Simulation summary

r2SCAN+rVV10 run on tetragonal HfO₂:Ba,Mo (P42/nmc, 3.12% Ba and 3.12% Mo relative to all cations), zero pressure, one Hf₃₀BaMoO₆₄ SQS (remark: not checked against measurements) finished: minimum pseudocubic lattice parameter = 5.078 Å, median of the three pseudocubic lattice parameters = 5.087 Å, longest cell edge in the pseudocubic setting = 5.222 Å
DD-RSH-CAM run on tetragonal ordered Mg₀.₅Zn₀.₅Se in P4̄m2, Sc on the Mg site, alloy with an ordered atomic arrangement (remark: a further charge may be stable; this method missed its lab check) finished: max. stable charge state q = 1 e, lowest stable defect charge state = 0.00 e
r2SCAN+rVV10 run on hydroxylated rutile SnO₂(110) with 4.7 terminal and 4.7 bridging OH groups per nm², reaction O-H* + O-ZnEt* → (O)2Zn* + C2H6 (later ligand exchange; following O-H* + ZnEt2 → O-ZnEt* + C2H6; the grafted Zn is bonded to one O and one OH of the surface), 1.29 nm² surface cell (remark: sensitive to the slab's thickness) finished: bond distance of the new Zn-O bond in the product state = 2.15 Å
HISS run on O vacancy near the interface of SiO₂ on the polar faces of Al₀.₂₅Ga₀.₇₅N, 1.8 Å into the amorphous SiO2 from interface 2, the N face, (000-1), of Al0.25Ga0.75N against SiO2, at a site bonded to 1 Ga + 1 Si, Fermi level at the VBM of Al0.25Ga0.75N, against O2 molecules (remark: one site in one model; the defect moves or rebonds away from this site; not converged with the cell's size; not checked against measurements) finished: E^f (q = +2) = -0.92 eV, E^f (q = +1) = 2.60 eV
DD-PBE0 on HSE06 geometries run on monoclinic gallium sesquioxide, Si on the Ga site adjacent to Zn on the Ga site, charge +1, spin 1/2, on the Ga site with 4 O at a mean 1.84 Å and the Ga site with 4 O at a mean 1.84 Å, about C1 symmetry, nucleus: Si with 4 O at 1.63 to 1.66 Å, part of the defect, 4.72 Å from the atom with the most spin finished: spin density integrated over the atom's Voronoi cell = 0.000 electrons
r2SCAN on HSE06 geometries run on alpha-quartz SiO2 in P3221, Hg on Si's site, charge +1, spin 3/2, about C1 symmetry, nucleus: Si with 4 O at 1.59 to 1.67 Å, 1.67 Å from the atom with the most spin (remark: a lower, rearranged state exists; the ground state is unsure; the isotropic part lacks core polarization) finished: isotropic HFCC of ²⁹Si = 13.8 MHz, anisotropic ²⁹Si hyperfine constant b (A∥ = a + 2b) = -0.32 MHz
rev-vdW-DF2 run on O_ad on NiSi(010) (mixed Ni/Si termination), axes b < a < c, the most weakly bound atom of an adsorbed layer of 10.4 O atoms/nm² (6 per cell), with the others left on the surface, most stable site finished: maximum host-atom displacement induced by all O atoms in the cell = 0.95 Å, substrate deformation energy per supercell caused by all its O atoms = 2.19 eV
CCSD(T)//ωB97X-D3(BJ) run on gas-phase SiHCl₃ activation by Pt(CH₃)₂ through oxidative addition to yield PtH(SiCl₃)(CH₃)₂ (remark: the same calculation in ωB97M-V missed its lab check on transition metals' reaction enthalpies; a species has a lower, rearranged form; the bond is only partly broken in the product) finished: enthalpy of reaction at 298 K = -103.5 kJ/mol
HSE06 at r2SCAN's lattice run on zinc-blende GaP in F-43m, O on P's site, charge +1, C3v symmetry finished: mean bond length d_O–Ga from the defect O to its 3 nearest Ga atoms (64-atom host supercell, 1×1×1 k-mesh) = 2.019 Å
HSE06 hybrid DFT run on orthorhombic ordered Mg₀.₅Zn₀.₅O in Pmc2₁, Fe on the Mg site, alloy with an ordered atomic arrangement (remark: less sure for a partly filled d or f shell; the host's gap may be too narrow; this method missed its lab check) finished: (0/+) CTL above the VBM = 3.03 eV, donor ionization energy (0/+) = 0.83 eV
RPBE + harmonic transition-state theory on rescaled r2SCAN geometries and vibrations run on orthorhombic titanium disilicide in Cmcm, Br diffusing interstitially, in its stable configuration Br displaces Si and occupies its site, along [001], where diffusion is fastest, Br₂ pressure of 1 bar, dilute limit assumed, compound formation neglected (remark: not checked against measurements; the lowest interstitial has a host atom off its site, which may take a high barrier to reach; the small cell strains the saddle, raising its energy; one hop wasn't confirmed by a DFT saddle, so a barrier may be higher; a lower path may have been missed; reaching this path from the most stable site may cost more) finished: log10 permeability in atoms/(m·s) at 100 °C = -99.9, log10 permeability in atoms/(m·s) at 400 °C = -47.5, log10 permeability in atoms/(m·s) at 800 °C = -23.2
r2SCAN molecular dynamics run on O-modified Al(100) (0.8 O nm⁻² added to the bare surface), recoil ejection of O from the surface, outward normal impulse on an outermost oxygen atom bound to the surface via 3 aluminum neighbors, recoil energy 9.129 eV, one trajectory in a 1.27 nm² simulation cell at 0 K finished: peak restoring force on O = 4.88 eV/Å, outward normal displacement of O at peak force = 0.98 Å, polar emission angle as the O comes clear of the surface = 15 deg, lateral kinetic energy of the O atom as it clears the surface = 0.06 eV, instantaneous kinetic energy of the substrate atoms as the O breaks clear = 0.38 eV, max atomic displacement (slab atoms, at the time of O escape) = 0.68 Å